Simulation summary

crystal, space group, system, theory, remark, result, expt.
Cd2OS, P3m1, "neutral Cd vacancy (next to 3 O and 1 S), 36-atom cell", r2SCAN+D4, "doubtful: the moment doesn't fit the electron count, so bands are partly filled on this k-mesh", calculated largest energy gap near the Fermi level 0.453 eV; calculated HOMO-LUMO energy gap ΔE_HL 0.000 eV, -
14H-lead iodide, -, -, PET-OMat-S (machine-learned potential), doubtful: it includes the strain energy of another functional's geometry, ΔE_f -0.79 eV atom⁻¹, "PbI2 (trigonal, P-3m1): formation enthalpy -175.5 kJ/mol (298 K)"
Zr3Ga3Al, C2/m, "(100) surface, 9.7 Å film", DFT (LDA), doubtful: it includes the strain energy of another functional's geometry, surface energy σ 1.92 J m⁻², -
ZrSSe, Pmn2_1, -, DD-r2SCANH, -, calculated largest energy gap near the Fermi level 1.561 eV; calculated HOMO-LUMO energy gap ΔE_HL 1.561 eV, "ZrSSe (P-3m1): band gap 1.46 eV (single crystal, n-type, approximate)"
Ga4AlP4Sb, Cm, -, DFT-r2SCAN, doubtful, orientationally averaged effective hole mass (harmonic average) 0.297 m0, -
titanium iridium silicide (Ti4Ir7Si6), Im-3m, "vanadium-for-Ti substitution, 1 in every 8 substituted", DFT-HSE06, doubtful: it includes the strain energy of another functional's geometry, energy of substitution 0.18 eV, -
Cs3Ag2Cl3Br2, I4/mmm, "(100) surface, 7.7 Å film", DFT-PBEsol, -, E_vac − E_VBM 5.02 eV, -
intermetallic LaPdGa, P31m, "In_Ga center, 1 in every 9 substituted", DFT-r2SCAN, -, energy of substitution 0.07 eV, -